Calculated properties

CuAg3Cl2Br2 in #166 by DFT-LDA → electron effective mass 0.21 electron masses
Zr2CaSrO6 in #65 by GGA-PBE → electron effective mass 0.55 electron masses
elemental sulfur in #154 by r2SCAN+D3(BJ) → electron effective mass 0.64 electron masses
In2AlSc5N8 in #3, ε_biax = -2.25% in the (001) plane, all other strains zero by GGA-PBEsol → electron effective mass 0.44 electron masses
AlGa2Sb3 in #156 by r²SCAN → electron effective mass 0.05 electron masses
CuNa2F4 in #14, ε_[010] = +2%, uniaxial by GGA-PBE (remark: doubtful) → electron effective mass 5.17 electron masses
SbB2N3 in #164 by DFT-LDA → electron effective mass 0.39 electron masses
AlInSb2 in #160, -3% [0001] uniaxial strain, lateral dimensions fixed by r²SCAN → electron effective mass 0.14 electron masses
Ga9In2YN12 in #1, ε_biax = +3% in the (010) plane, all other strains zero by GGA-PBE → electron effective mass 0.10 electron masses
NaH2Sb3O9 in #2 by r²SCAN → electron effective mass 0.43 electron masses
ramsdellite manganese(IV) oxide in #62 by GGA-PBE (remark: doubtful) → electron effective mass 2.28 electron masses
Li7AgO4 in #8, fixed NaLi7O4 cell by rev-vdW-DF2 → electron effective mass 0.67 electron masses
Ge2N2O in #9, +1% [010] uniaxial strain, lateral dimensions fixed by optB86b-vdW → electron effective mass 0.31 electron masses
AlScLa2O6 in #148, ε_[1-100] = +1%, uniaxial by GGA-PBEsol → electron effective mass 0.94 electron masses
hafnium zirconate in #7, ε_[001] = +2.25%, uniaxial by GGA-PBEsol → electron effective mass 1.70 electron masses
Mn2SeSO8 in #38, (001) biaxial strain, ε = +1% by r²SCAN → electron effective mass 0.54 electron masses
Ga7InTe8 in #156 by DFT-LDA (remark: doubtful: the gap is so narrow that the bands may be inverted) → electron effective mass 0.31 electron masses
Cs2TeSe2 in #36, +1.6% [010] uniaxial strain, lateral dimensions fixed by GLLB-SC → electron effective mass 0.53 electron masses
orthorhombic SiS2 in Ibam, at 4 GPa by DFT-LDA → electron effective mass 0.60 electron masses
ZnMg6O7 in #166, +2% [11-20] uniaxial strain, lateral dimensions fixed by r²SCAN → electron effective mass 0.46 electron masses
InBN2 in #160 by revPBE → electron effective mass 0.16 electron masses
CaLi4N2 in #141 by GGA-PBEsol → electron effective mass 0.30 electron masses
MgZnSe2 in Cm, +2.4% uniaxial strain along [001], other dimensions held by GLLB-SC → electron effective mass 0.18 electron masses
monoclinic zinc tungsten oxide by GGA-PBE (remark: doubtful: the differences between the cells may be largely numerical noise or rounding) → electron effective mass 1.33 electron masses